DFT results

K2HCl [R-3m], (11-20) surface, 8.6 Å film by DFT-HSE06 => calculated energy band gap 3.8 eV
AlIn5As6 [Cm], (010) surface, 6.4 Å film by DFT-PBE => calculated energy band gap 0.5 eV
(10-10)-oriented rhombohedral WTeO6 surface [#148], slab thickness = 7.3 Å by DFT-PBE => calculated energy band gap 0.9 eV
(001)-oriented monoclinic ordered Ge0.5Si0.5O2 surface [#14], slab thickness = 4.7 Å by HSEsol => calculated energy band gap 6.0 eV
B2 ScRh [Pm-3m], (110) surface, 9.0 Å film by DFT-PBEsol => calculated energy band gap 0.0 eV; vs experimental value: bulk ScRh (CsCl type, Pm-3m): band gap 0 eV (a metal, no gap)
orthorhombic Cd2HgSSe2 [#44] by DFT-PBEsol (remark: doubtful: the gap is so narrow that the bands may be crossed or inverted) => calculated energy band gap 0.1 eV
monoclinic ordered In0.4Ga0.2Al0.4As [#8] by HSE06@PBE => calculated energy band gap 1.3 eV
PbSO3 [P21/m], (010) surface, 5.4 Å film by DFT-PBE => calculated energy band gap 3.3 eV
HfSSe [C2/m], sheet, 2 layers by HSE06@PBE => calculated energy band gap 1.6 eV
Ti2Pt2GeSi [R3m] by GLLB-SC => calculated energy band gap 1.5 eV
(110)-oriented B1 LiH surface, slab thickness = 5.7 Å by DFT-HSE06 => calculated energy band gap 4.3 eV
(110)-oriented tetragonal SiS2 surface, slab thickness = 6.0 Å by HSE06@PBE => calculated energy band gap 3.3 eV
Sc3Al, thin (111)-oriented layer, ca. 10 Å thick, outermost scandium exchanged for nickel by DFT-PBEsol => calculated energy band gap 0.0 eV
monoclinic ordered Ga0.75Al0.25P [#8] by HSE06@PBE => calculated energy band gap 2.3 eV
tetragonal ordered Zr0.5Ti0.5N [#123] by LDA (VWN) => calculated energy band gap 0.0 eV
Al3InSb4 [P-43m] by revPBE+D3(BJ) => calculated energy band gap 0.9 eV